Computed values

(11-20)-oriented Pd2TeSe6 surface in P-31m, 10.1 Å slab | DFT-r2SCAN | specific surface energy: 0.21 J/m^2
(10-11)-oriented Ba4Zn2In surface in R-3m, 14.6 Å slab | DFT-r2SCAN | ⟨d_NN⟩: 3.448 Å | slab thickness between the outermost nuclei: 13.83 Å | shortest interatomic distance: 3.283 Å
(100)-oriented Cs4RuO4 surface in I4/m, 12.8 Å slab | DFT-PBEsol (remark: not the ground state) | net magnetic moment μ: 0.22 μB/atom
MgBi2Te4, Sn substitutional on Bi in a sheet, 1 out of 8 | DFT-HSE06 (remark: doubtful) | WF: 5.32 eV